{"formula": "gaseous Fe(OAc)2", "case": "name: bis(acetato)iron", "xc": "binary-encounter-Bethe (BEB) theory on G0W0 levels//ωB97X-D3(BJ)", "remark": "not checked against measurements", "maximum total electron ionization cross section σ_max [Å²]": 18.8, "electron energy E_max at peak ionization cross section [eV]": 93}
{"formula": "atomic F adsorbed on Si-terminated NbSi2(10-12) precovered with 13.7 Si per nm²", "case": "1.53 nm² cell", "xc": "rev-vdW-DF2", "remark": "the surface itself rearranges; the layer has a lower arrangement that the search missed", "d_min(F–Si), adsorbate F to surface Si [Å]": 1.63}